rev-vdW-DF2//r2SCAN+rVV10 predicts that Hf(NO3)4 adsorbed on a full inhibitor layer of aniline (bound by aniline → C6H6N* + ½ H2; 1.9 per nm²) on Ru(0001) (clean surface) (1.57 nm² cell) (remark: not checked against measurements) has an adsorption energy of the intact molecule, negative when bound of -2.97 eV.

LC-ωPBE-D3(BJ)/SMD//B3LYP-D4 with no outer waters predicts that the aqueous conversion of [Zn(HO2)(OH)(H2O)3] (distorted trigonal bipyramidal, singlet, ligand bound by 1 O, protonated at O) to [Zn(HO2)(OH)(H2O)2] (tetrahedral, singlet, ligand bound by 1 O, protonated at O) (balanced by liquid water; ligand, in any protonation state: peroxide) (remark: not checked against measurements) has a ΔG°(25 °C) of -10.3 kJ/mol.

scalar-relativistic MP2 predicts that an isolated pair of neutral Sc atoms (lowest electronic state found, relative to the separate atoms) (remark: not checked against measurements) has an interaction energy ΔE_int at 1.2 Å of 33.85 eV, an interaction energy ΔE_int at 1.3 Å of 22.00 eV, an interaction energy ΔE_int at 1.5 Å of 8.649 eV, an interaction energy ΔE_int at 1.6 Å of 5.012 eV, an interaction energy ΔE_int at 1.8 Å of 1.207 eV and an interaction energy ΔE_int at 2 Å of -0.055 eV.

DFT-PBEsol predicts that randomly located carbon interstitial defects (C_i) in cobalt metal (P6₃/mmc) (6.2 per 100 lattice sites, begun with parallel moments) has a root mean square deviation (RMSD) of atomic positions from the lattice sites of 0.07 angstrom, a largest principal strain against the perfect crystal at equal volume (in any cell, uncertain by up to 2 points) of 0.2 % and an average number of cobalt atoms coordinating an interstitial of 6.

harmonic transition-state theory on RPBE//rev-vdW-DF2 predicts that the reaction Si2H6* → 2 SiH3* on Mo(110) precovered with 10.7 O per nm² (1.12 nm² cell) (remark: the layer rearranges into a higher form than its reference, and a lower one may exist; an adsorbate has partly split; an adsorbed state may be short-lived; it may split as it lands; the layer has a lower arrangement that the search missed; the reactant is unbound in this method, so this means little) has a log10(k1/s⁻¹), forward step, T = 200 °C of 6.3, a log10(k1/s⁻¹), forward step, T = 300 °C of 7.5 and a log10(k1/s⁻¹), forward step, T = 400 °C of 8.3.

harmonic transition-state theory on optB88-vdW//rev-vdW-DF2 gives the reaction WO(CH3)F3* + H* → WOF3* + CH4* on W(110) (remark: the same calculation in rev-vdW-DF2 missed its lab check on barriers) a log10 k_fwd (s⁻¹ per site, unit coverages) at 200 °C of 0.7, a log10 k_fwd (s⁻¹ per site, unit coverages) at 300 °C of 3.0, a log10 k_fwd (s⁻¹ per site, unit coverages) at 400 °C of 4.7 and a log10 of the reverse reaction rate per site in s⁻¹ at unit coverages and 300 °C of -2.9.

rev-vdW-DF2//r2SCAN+rVV10 gives the removal of one surface atom as Cu(g) on clean Cu(110) slab (0.72 nm² cell) (remark: not checked against measurements; an upper bound) a ΔE_rem (minimum over sites found, any ligands supplied by the surface) of 3.91 eV.

r2SCAN on HSE06 geometries predicts that gold on a lattice site (Au(Si)) in c-elemental silicon (charge +1, spin 1, about Cs symmetry, nucleus: Si with 4 Si at 2.35 to 2.36 Å, 5.94 Å from the atom with the most spin, mean of 2 alike) (remark: the ground state is unsure; the isotropic part lacks core polarization) has a ²⁹Si a_iso of -10.9 MHz and a ²⁹Si anisotropic HFCC A_aniso (A∥ = A_iso + 2A_aniso) of -2.39 MHz.

r2SCAN on HSE06 geometries gives ruthenium in an interstitial position (Ruᵢ) in baddeleyite-type hafnium dioxide (charge -1, spin 1/2, about C1 symmetry, nucleus: Hf with 7 O at 2.06 to 2.32 Å and 1 Ru at 2.68 Å, 2.68 Å from the atom with the most spin) (remark: this charge is never the stable one) a Voronoi atomic spin population ρ of 0.015 electrons.

RPBE//r2SCAN+rVV10 predicts that the etch step (*O)3Si(OH) + HCl(g) → (*O)2SiCl(OH) + *OH (HCl breaking the Si-O back bond) on α-cristobalite SiO2(101) with 4.9 single silanols per nm² (1.63 nm² cell) (remark: r2SCAN+rVV10 missed its lab check on barriers) has an intrinsic activation energy (relative to the adsorbed reactant) of 1.45 eV, a transition state energy with respect to the separated reactants of 1.32 eV, an energy barrier for the back reaction of -0.10 eV and an effective activation energy Ea,eff (largest uphill climb from any state to a later one) of 1.55 eV.

DFT-PBEsol predicts that interstitial C at the Σ3 (112)[1-10] symmetric tilt grain boundary in fluorite CoSi2 (0.96 solute atoms per nm²) (remark: not checked against measurements) has an E_seg at the most stable site vs. the same site type in bulk CoSi₂ (negative if bound) of -1.08 eV.

PBE0-D3(BJ) predicts that the gas-phase reaction SnBr → Sn + Br (remark: spin-orbit coupling is treated only roughly) has a bond strength as the dissociation enthalpy at T = 298 K of 316.1 kJ/mol and a reaction entropy change at 298 K, 1 bar of 79 J/(mol K).

HSE06 on r2SCAN geometries predicts that a Zn atom (neighbours O at 1.89, 1.95 and 2.01 Å; nearest metal Ga at 2.62 Å; 2.51 Å from the defect) at an O vacancy holding one H (charge 0; as H on metal; the missing O was bonded to 2 Ga and 1 Zn; nearest metals Ga at 1.6 Å, Ga at 1.9 Å, Zn at 2.5 Å, Zn at 3.0 Å and Zn at 3.3 Å) in amorphous ternary oxide containing gallium and zinc in a mole ratio of 1 to 1 (remark: not checked against measurements; a learned potential made the glass; the isotropic part lacks core polarization; this form is never the stable one in HSE06) has an isotropic ⁶⁷Zn hyperfine coupling constant of 117 MHz, a ⁶⁷Zn hyperfine principal value (smallest in magnitude) of 105 MHz, a ⁶⁷Zn hyperfine coupling Ayy (intermediate-magnitude principal value) of 107 MHz and a largest-magnitude principal component of the zinc-67 hyperfine interaction of 140 MHz.

DFT-r2SCAN gives an O atom (bonded to 2 In, 1 Ga and 1 Zn; 2.57 Å from the defect) at an O vacancy (charge +2; the missing O was bonded to 2 In and 2 Zn; nearest metals In at 2.2 Å, Zn at 2.3 Å, Zn at 2.4 Å, In at 2.5 Å and In at 3.4 Å) in amorphous In-Ga-Zn oxide (In:Ga:Zn = 4:2:3) (remark: not checked against measurements; a learned potential made the glass; without the cell's charged background, about 0.2 eV higher per unit of positive charge; with the core hole its sign may differ) an initial-state O 1s binding energy relative to the average for oxygen in the defect-free film of 0.16 eV and a change in the atom's initial-state O 1s binding energy on introducing the defect of 0.58 eV.

DFT-r2SCAN gives an O atom (neighbours Ga at 1.84 Å (which has 3 O), Zn at 1.97 Å (4 O), In at 2.15 Å (4 O); 2.6 Å from the defect) at an O vacancy holding one H (charge 0; as H on metal; the missing O was bonded to 1 Ga and 2 Zn; nearest metals Ga at 1.7 Å, Zn at 2.1 Å, In at 2.6 Å, Zn at 3.0 Å and Zn at 3.4 Å) in InGaZnO₄ in the amorphous phase (remark: a learned potential made the glass; this form is never the stable one in HSE06) a s-orbital spin population in the atom's PAW sphere of 0.009 electrons and an on-site p spin magnetisation within the PAW radius of 0.087 electrons.

r2SCAN+rVV10 predicts that monoclinic (P21/c) ZrO2 with La on 6.25% of the cation sites and compensating vacancies on 1.56% of the O sites (clamped to the polar phase's (001) plane at 0% biaxial strain, in its own lowest orientation, one quasi-random Zr30La2O63 cell) has a mean BEC of La of 4.34 e, a mean BEC of Zr of 5.28 e and a mean BEC of O of -2.65 e.

r2SCAN with HSE06 band edges predicts that ruthenium in an interstitial position (Ruᵢ) in anatase titanium(IV) oxide (in the growth that favours it most, with chemical potentials relative to the elements of 0 eV for Ru) (remark: a lower state may be missing; an unsure finite-size correction; not checked against measurements) has an E_f(q = +6, EF = E_VBM) of -10.61 eV.

ωB97M-V//ωB97X-D3(BJ) gives the gas-phase dissociation MoCl2(NMe2) → MoCl2 + NMe2 (remark: not checked against measurements) a D_0 of 3.32 eV.

r2SCAN ΔSCF on HSE06 geometries gives an O atom (bonded to 2 Si at 1.62 to 1.72 Å with an angle of 144°; 3.4 Å from the defect's centre; 1.2 Å into the amorphous SiO2 from the Si/SiO2 interface at the channel's lower face) at a Si dangling bond (backed by three Si) (charge -1; 0.2 Å into the Si from the Si/SiO2 interface at the channel's lower face) in a stack of HfO2/nitrided SiO2 on Si(001) (remark: atoms' shifts narrowly missed their lab check; one small model of the interface) a XPS binding-energy shift of O 1s from the same atom's defect-free value of -0.49 eV.

DFT (LDA) predicts that ZrO₂:Ge (3.12 cat%) in the monoclinic P21/c phase (stress-free, one quasi-random Zr31GeO64 cell) (remark: not checked against measurements) has a shortest axis of the pseudocubic unit cell of 5.079 angstrom, an intermediate axis length of the pseudocubic unit cell of 5.158 angstrom and a longest cell edge in the pseudocubic setting of 5.254 angstrom.

RPBE//rev-vdW-DF2 gives TiBr₄ on Si-terminated C54 TiSi₂(111) with 8.8 preadsorbed Si atoms per nm² (1.36 nm² cell) (remark: the same calculation in rev-vdW-DF2 missed its lab check on clean surfaces) an adsorbate binding energy (negative = attractive) of 0.40 eV.

r2SCAN+rVV10 gives the reaction C4H12NOSi* + H2 → C4H13NOSi + H* at a full inhibitor layer of bis(dimethylamino)dimethylsilane (bound by SiMe2(NMe2)2 + H* → SiC4H12N* + C2H7N; 2.3 per nm²) on hydroxylated monoclinic ZrO2(-111), with 4.5 bridging OH per nm² (1.33 nm² cell) a dTS(H–O) of the bond formed in the reaction of 1.24 angstrom, a dTS(H–Zr) of the bond formed in the reaction of 2.05 angstrom, a transition-state distance of the cleaved H-H bond of 0.97 angstrom and a lower bound on ν_imag of the transition state of 515 cm⁻¹.

r2SCAN-D4//ωB97X-D3(BJ) predicts that the gas-phase dissociative ionization e⁻ + Zn(tBu)2 → Zn(tBu)⁺ + tBu + 2 e⁻ (remark: not checked against measurements) has a minimum energy thermochemically required for the reaction at 0 K of 8.72 eV.

DFT-r2SCAN predicts that interstitial oxygen (Oᵢ) in ordered Hf₀.₅Zr₀.₅O₂ (Pc) (polar orthorhombic phase, Hf and Zr in alternate (001) planes, charge 0, at a 3-fold site of O, C1 symmetry, atom: the defect's O, with 1 O, 2 Hf and 2 Zr as neighbours) (remark: the structure may be metastable in r2SCAN) has a highest single-atom vibrational wavenumber with all other atoms frozen of 761 cm⁻¹, a ν̃_E (intermediate-stiffness axis, all other atoms fixed) of 505 cm⁻¹ and a ν̃_E (softest axis, all other atoms fixed) of 294 cm⁻¹.